* TiAl3 in I4/mmm, gold diffusion via vacancies, substitutional on the Al site, paired with V_Al: r2SCAN Bader atomic charge of gold in the transition-state configuration -1.85 e, transition-state gold magnetic moment 0.0 μB, relaxation volume at the saddle point -0.1 Å^3, closest Au-Al contact in the saddle-point configuration 2.60 Å, closest Au-Ti contact in the saddle-point configuration 2.68 Å
* single Au atom on freestanding pristine monolayer 1T-PtSe2, at its adsorption site: r²SCAN+rVV10 net atomic charge of Au from Bader analysis 0.02 e, minimum Au–Se distance 2.69 Å
* one Au atom on free-standing monolayer 1H-TaS2 with one S vacancy in the upper face, where it lands from below: rev-vdW-DF2 net atomic charge of Au from Bader analysis -0.39 e, Hirshfeld spin moment of Au 0.00 μB, total spin magnetic moment 0 μB, minimum Au–Ta distance 2.76 Å
* Au adatom on free-standing 1L 1H-MoS2 with one top-face S atom exchanged for O, at its adsorption site for approach from above: r²SCAN+rVV10 net atomic charge of Au from Bader analysis 0.05 e, Hirshfeld spin moment of Au 0.56 μB, total spin magnetic moment 1 μB, minimum Au–S distance 2.55 Å
* AuAl2 in Fm-3m, structure prototype: CaF2: r2SCAN Bader charge of Au (on the site beside 8 Al) -3.64 e, Bader charge of Al (on the site beside 4 Au and 6 Al) 1.82 e
* an extra Au atom in amorphous TaC, relaxed from the largest voids, mean over sites: r2SCAN (remark: a learned potential made the glass) Bader partial charge of gold at the transition state of the lowest-activation-energy hop -0.59 e, volume of the Bader basin of Au at the easiest hop's saddle 22.1 Å^3, magnetic moment on Au at the transition state for the lowest-energy-barrier hop 0.0 μB, d_NN(Au) at the saddle point of the lowest-barrier hop 2.35 Å
* TaC in Fm-3m, substitutional gold impurity at the tantalum site: r2SCAN q_Bader(Au) 0.26 e, magnetic moment on the Au atom 0.0 μB, defect relaxation volume 4.7 Å^3, minimum Au-C distance 2.21 Å
* interstitial Au in amorphous Ta50N32O18, relaxed from the largest voids, site-averaged: r2SCAN (remark: a learned potential made the glass) Bader partial charge of gold at the transition state of the lowest-activation-energy hop -0.67 e, volume of the Bader basin of Au at the easiest hop's saddle 24.2 Å^3, magnetic moment on Au at the transition state for the lowest-energy-barrier hop 0.0 μB, d_NN(Au) at the saddle point of the lowest-barrier hop 2.40 Å